At the r²SCAN+rVV10 level, MoS2Te2W in P2_1/m shows an average DOS within approximately ±0.4 eV of the Fermi level of 0.288 states/eV per atom.

According to DFT-r2SCAN, an AcF6Ga(11-20) slab in R-3m (t_film = 7.1 Å) has a calculated minimum direct band gap of 7.140 eV.

According to DFT-r2SCAN, an AuCrTe2(10-10) slab in R-3m (t_film = 3.4 Å) has a net magnetization of 0.8 μ_B/atom.

According to HSE06+D3(BJ), a sheet of Hf2TiSe2Te4 in C2/m (2 layers) has a work function φ of 4.9 eV.

According to DFT-r2SCAN, ordered Ta2.5Nb0.5In in I4/mmm has a compression modulus of 165 GPa.

At the DFT-PBEsol level, Sc incorporated on the Mo sublattice in delta1-molybdenum mononitride (Sc doping level: 12.5%) shows an average DOS within approximately ±0.4 eV of the Fermi level of 0.435 states/eV per atom.

According to WC, a tetragonal hafnia(100) slab (t_film = 7.1 Å) (remark: doubtful: the cells may differ in a second way, such as a distortion that only some of them made, so their differences needn't come from the stated change) has an ionization potential of 5.9 eV.

At the DFT-PBEsol level, AgAsLi2Te4 in I-42m shows a length of lattice vector a of 6.224 Å, a cell parameter along the c axis of 12.10 Å, a mass per unit volume of 5.010 g/cm^3, a mean nearest-neighbour distance of 2.636 Å and an average distance from Li to its 4 nearest neighbors of 2.661 Å.

At the PET-OMat-S (machine-learned potential) level, BaSr2Ag6 in P6/mmm shows an atomic volume of 29 A^3/atom.

According to r²SCAN+SOC, an AuBaSn(100) slab in Imm2 (t_film = 4.9 Å) (remark: doubtful: it includes the strain energy of another functional's geometry) has a surface energy per unit area of 0.6 J m-2.

According to DFT-PBEsol, Ga incorporated on the Sn sublattice (3-fold site) in SSnTe in R3m (1 out of 8) has a substitution energy of 0.0 eV.

At the SevenNet-l3i5 (machine-learned potential) level, Bi2CoLa4 in I4/mmm shows a softest optical mode frequency at q = 0 (negative if unstable) of 28.03 cm⁻¹.

At the OFR2 level, a neutral Mo-on-Hf antisite defect in Ba2HfMoO6 in Fm-3m (40-atom simulation cell) (remark: doubtful) shows an average DOS within approximately ±0.4 eV of the Fermi level of 0.347 states/eV per atom, a degree of spin polarisation around E_F of 50.45 %, a total spin moment per cell of 5.562 μB and a maximum local spin moment of 1.491 μB.

According to DFT (LDA), the (100) surface of SrAu4ZnIn in I-4m2 (3.5 Å film) (remark: doubtful) has an average DOS within approximately ±0.2 eV of the Fermi level of 0.343 states/eV per atom.

According to DFT-r2SCAN, Ga substituting for Ta in L12 TaCo3 in Pm-3m (1 in 8) has an average DOS within approximately ±0.4 eV of the Fermi level of 0.909 states/eV per atom.

According to DFT-PBEsol, an orthorhombic IrV(100) slab (t_film = 5.8 Å) has a calculated electronic band gap of 0.0 eV.